Q: What does r2SCAN+rVV10 give for the (001) surface of Bi3PS3 (P21/m) (ending in Bi over 2 S)?
A: The mean of the two principal surface stresses (tension positive) is -0.3 N/m.

Task: estimate the DFT (r2SCAN) result for the La10 S19(101) surface (P42/n, #86) (terminated by half a plane of S, with LaS beneath).
Answer: mean of the two principal surface stresses (tension positive) 0.2 N/m

Q: What does DFT (r2SCAN) give for the La1 Pd1(001) surface (Cmcm, #63) (La1 Pd1-terminated, with La1 Pd1 beneath)?
A: The mean of the two principal surface stresses (tension positive) is 1.0 N/m.

Task: estimate the DFT (r2SCAN) result for the Ba1 In2 Rh1(001) surface (Cmcm, #63) (In-terminated, with BaRh beneath).
Answer: mean of the two principal surface stresses (tension positive) 0.5 N/m

Q: What does DFT (r2SCAN) give for the (101) surface of YRh4B4 (P42/nmc) (ending in half a plane of Y over B)?
A: The mean of the two principal surface stresses (tension positive) is 2.8 N/m.

Task: estimate the DFT (r2SCAN) result for the C1 N2 Sc6(20-1) surface (C2/m, #12) (terminated by 3 Sc, with CN2 beneath).
Answer: mean of the two principal surface stresses (tension positive) 0.9 N/m

Task: estimate the r2SCAN+rVV10 result for the C9H11Cd2NO13(001) surface (P-1, #2) (H-terminated, with 2 H (out of H2O), half a plane of H, O (out of H2O), O, HO and Cd beneath).
Answer: mean of the two principal surface stresses (tension positive) -0.1 N/m

Task: estimate the DFT (r2SCAN) result for the (010) surface of Ca2Au2InAl3 (Cm) (ending in Ca2Au2InAl3 over Ca2Au2InAl3).
Answer: mean of the two principal surface stresses (tension positive) 1.6 N/m

Task: estimate the DFT (r2SCAN) result for the B2 ScRu(110) surface (Pm-3m, #221) (ScRu-terminated, with ScRu beneath).
Answer: mean of the two principal surface stresses (tension positive) 2.4 N/m

Q: What does r2SCAN+rVV10 give for the (010) surface of SiSeS (Ima2) (ending in Se over S)?
A: The mean of the two principal surface stresses (tension positive) is 0.0 N/m.

Q: What does DFT (r2SCAN) give for the (010) surface of La2Mo3O12 (C2/c) (ending in 4 O over 2 O)?
A: The mean of the two principal surface stresses (tension positive) is 0.9 N/m.

Q: What does DFT (r2SCAN) give for the Ag2 S3 Si1(110) surface (Cmc21, #36) (terminated by 2 S, with Si beneath)?
A: The mean of the two principal surface stresses (tension positive) is -0.2 N/m.